DFT results

| crystal | symmetry | system | method | remark | result |
|---|---|---|---|---|---|
| HfSSe | C2/c, no. 15 | - | rev-vdW-DF2 | - | harmonic average of the effective mass of holes over crystal directions 0.395 m₀ |
| Sn2GeCl8 | P21/c, no. 14 | - | HSE06 hybrid DFT | - | harmonic average of the effective mass of holes over crystal directions 1.000 m₀ |
| ordered Ba0.75Ca0.25O | Pm-3m, no. 221 | - | HSE06 hybrid DFT | - | harmonic average of the effective mass of holes over crystal directions 0.861 m₀; VRH shear modulus G 42.67 GPa; E_Hill 109.3 GPa; single-crystal elastic constant C11 141.3 GPa; single-crystal elastic constant C12 54.16 GPa; single-crystal elastic constant C44 42.08 GPa |
| WMo2Se4Te2 | Cm | sheet, 1 layer | DFT-LDA | - | harmonic average of the effective mass of holes over crystal directions 0.653 m₀ |
| LiRhSe2 | P-3m1 | - | r2SCAN meta-GGA | - | harmonic average of the effective mass of holes over crystal directions 0.869 m₀ |
| ordered FrBr0.2Cl0.2I0.6 | Cm, no. 8 | - | SOGGA | doubtful | harmonic average of the effective mass of holes over crystal directions 1.563 m₀ |
| cesium palladium sulfide (Cs2PdS2) | Cmc21, no. 36 | - | r2SCAN meta-GGA | - | harmonic average of the effective mass of holes over crystal directions 1.444 m₀ |
| CaMg2CdTe3Se | Immm, no. 71 | - | HSE06 hybrid DFT | doubtful | harmonic average of the effective mass of holes over crystal directions 0.915 m₀ |
| ZnInAsSe | R3m | - | r2SCAN meta-GGA | - | harmonic average of the effective mass of holes over crystal directions 0.133 m₀ |
| ordered Ga0.2Al0.8P0.4As0.6 | R3m, no. 160 | - | GGA-PBEsol | - | harmonic average of the effective mass of holes over crystal directions 0.230 m₀; VRH shear modulus G 42.76 GPa; E_Hill 108.3 GPa; single-crystal elastic constant C11 142.8 GPa; single-crystal elastic constant C12 49.15 GPa |
| W2SeTe3 | Pmc21 | - | r2SCAN+rVV10 | doubtful | harmonic average of the effective mass of holes over crystal directions 1.174 m₀ |
| Ge5Si | P21/m, no. 11 | - | r2SCAN-L | - | harmonic average of the effective mass of holes over crystal directions 0.083 m₀ |
| Al2S2Se | C2/m, no. 12 | atomically thin sheet, 1-layer | rVV10 | doubtful | harmonic average of the effective mass of holes over crystal directions 0.425 m₀ |
| Bi2S2Se | Immm, no. 71 | - | EV93 | - | harmonic average of the effective mass of holes over crystal directions 0.253 m₀ |
| Hg2Mg5CdTe8 | Pm | - | GGA-PBEsol | - | harmonic average of the effective mass of holes over crystal directions 0.174 m₀; ΔH_mix relative to HgCd3Te4 (R3m) and HgMg3Te4 (R3m) 1.126 meV/atom |
| ordered W0.5Mo0.5S1.5Se0.5 | C2/m, no. 12 | atomically thin sheet, layer count 3 | rVV10 | - | harmonic average of the effective mass of holes over crystal directions 0.828 m₀ |
| Ba2SrLu2O5Te | I4/mmm, no. 139 | - | GGA-PBEsol | doubtful | harmonic average of the effective mass of holes over crystal directions 0.623 m₀ |
| lithium magnesium indium oxide (LiMgInO3) | Imm2, no. 44 | - | SCAN | doubtful | harmonic average of the effective mass of holes over crystal directions 1.166 m₀ |
| cesium chromium selenide (CsCrSe2) | R-3m, no. 166 | - | EV93 | - | harmonic average of the effective mass of holes over crystal directions 1.591 m₀; largest on-site spin moment 3.109 Bohr magnetons |
| hafnium tin platinum selenide (HfSnPtSe6) | R3, no. 146 | atomically thin sheet, layer count 3 | SOGGA | - | harmonic average of the effective mass of holes over crystal directions 0.303 m₀ |
| ordered InSe0.25S0.75 | P1, no. 1 | - | DFT-LDA | - | harmonic average of the effective mass of holes over crystal directions 0.336 m₀ |
| Bi2S2Te | R3m, no. 160 | - | GLLB-SC | - | harmonic average of the effective mass of holes over crystal directions 1.722 m₀ |
| Lu8O8H7F | R3m, no. 160 | - | GGA-PBEsol | - | harmonic average of the effective mass of holes over crystal directions 1.093 m₀; VRH shear modulus G 62.47 GPa; E_Hill 161.4 GPa; highest Gamma-point phonon wavenumber of the calculated cell 1145 cm^-1; ΔH_mix relative to LuOF (R-3m) and LuOH (R-3m) 4.828 meV/atom; ν_H 0.292 |
| titanium platinum gallium antimonide (Ti2Pt2GaSb) | I-42d, no. 122 | - | rev-vdW-DF2 | - | harmonic average of the effective mass of holes over crystal directions 0.851 m₀ |